Be2Mn (P63/mmc): theory against experiment

Lattice constant c
- experiment: 6.924 Å (hexagonal)
- calculated, PBEsol: 6.695 Å

Density
- experiment: 4.494 g/cm³ (X-ray density)
- calculated, PBE: 4.75 g/cm³
- calculated, r2SCAN: 4.32 g/cm³
- calculated, PBEsol: 4.946 g/cm³

Lattice constant a
- experiment: 4.23 Å (MgZn2 type (C14))
- calculated, PBEsol: 4.111 Å